AlOsCoTi in F-43m, #216 by r2SCAN meta-GGA → formation energy -0.65 eV per atom
Rh2YSi in Cmcm, #63 by r2SCAN meta-GGA → absorption of a small sphere in water (400 to 700 nm) 16 μm²/μm³, absorption of a small sphere in water (700 to 1350 nm) 4.3 μm²/μm³
AlPt2O6 in Pnnm, #58 by r2SCAN meta-GGA → shear modulus 92.6 GPa, Young's modulus 238 GPa, Poisson ratio 0.29, density 9.11 g/cm³, hydrostatic bulk modulus 167 GPa, universal anisotropy index 1.1
C9H12N2O3 in P-1, #2 by r2SCAN+rVV10 → volume 8.4 Å³ per atom